DFT results

Crystal & Case & Theory & Remark & Harmonic wavenumber [1/cm] \\
\hline
quartz-type germanium dioxide & substitutional nitrogen on the oxygen site adjacent to a hydrogen interstitial (N_O–Hᵢ), charge 0, C1 symmetry, local vibrational mode: the highest of 3, mainly a stretch of N-H & PBEsol at r2SCAN's lattice & - & 3270 \\
bare Ir(111) & band of the scissor of CH2 bonded to C and Ir (one mode per cell) at the reacting site before the step ZnEt* → Zn* + Et* (earlier: ZnEt2 dissociates at its bond to Et), 1.0 nm² cell & rev-vdW-DF2 & such values missed their lab check in r2SCAN+rVV10 & 1384 \\